DFT results

| compound | symmetry | system | functional | remark | calculated band gap (+) or band overlap (−) with spin–orbit coupling [eV] |
|---|---|---|---|---|---|
| Na3VS4 | I-43m | temperature: 600, doping: 21 | r2SCAN's bands with HSE06's correction to the gap (with spin-orbit coupling) | - | 1.94 |
| AlHoSiO | P4/nmm | temperature: 300, doping: 20 | GGA-PBEsol | 4f levels left out | -0.08 |
| tetradymite-type Sb2Te2Se | - | temperature: 600, doping: 20 | r2SCAN meta-GGA | - | 0.26 |
| UCdO4 | R-3m | temperature: 600, doping: 20 | r2SCAN's bands with HSE06's correction to the gap (with spin-orbit coupling) | - | 3.36 |
| BeLiP | P4/nmm | temperature: 600, doping: 20 | r2SCAN meta-GGA | - | 1.51 |
| CuRbTe | Pmma | - | r2SCAN's bands with HSE06's correction to the gap (with spin-orbit coupling) | - | 1.93 |
| HfOS | R-3m | temperature: 300, doping: 20 | r2SCAN's bands with HSE06's correction to the gap (with spin-orbit coupling) | - | 3.37 |
| RbAcO2 | R-3m | temperature: 300, doping: 20 | r2SCAN's bands with HSE06's correction to the gap (with spin-orbit coupling) | - | 4.02 |
| BiAgNa2 | Cmcm | temperature: 600, doping: 19 | r2SCAN's bands with HSE06's correction to the gap (with spin-orbit coupling) | - | 0.64 |